amorphous InZnO_x (In/Zn = 1/1), O atom (bonded to 1 In and 3 Zn; 3.11 Å from the defect) at an O vacancy holding one H (charge -1; as H on metal; the missing O was bonded to 1 In and 3 Zn; nearest metals Zn at 1.8 Å, Zn at 2.1 Å, In at 2.2 Å, Zn at 2.4 Å and Zn at 3.3 Å)
functional: DFT-r2SCAN
remark: not checked against measurements; a learned potential made the glass; it may ionize in a larger cell; metals trap two of the electrons, and in HSE06 such forms are almost never as stable as charge +1; without the cell's charged background, about 0.2 eV higher per unit of positive charge; with the core hole its sign may differ
ΔEB(O 1s, initial state) with respect to the pristine-film O average: 0.00 eV
initial-state O 1s core-level binding energy shift relative to the same atom in the defect-free structure: -0.01 eV

a-Si3N4 with 4.3 NH2/nm² and 4.3 NH/nm², reaction Mo(CO)6 → MoC6O6(NH2)* (in which the surface's Si-N bond parts, with what it took from the surface in brackets) at a full inhibitor layer of hexafluoroacetylacetone (enol) (bound by Hhfac + NH2* → C5HO2F6* + NH3; 1.7 per nm²), 1.16 nm² cell, gas at 10 Pa
functional: transition-state theory on r2SCAN+rVV10
remark: not checked against measurements; its edge-sharing tetrahedra may be unusually reactive; one patch of a glass that a learned potential made; the slab has a lower form; with estimated vibrations
log10 of the pre-exponential factor for the reaction from the adsorbed state in s⁻¹ at 250 °C: 12.2
log10 of the first-order rate constant for reaction of the adsorbed species, in s⁻¹, at 250 °C: -4.3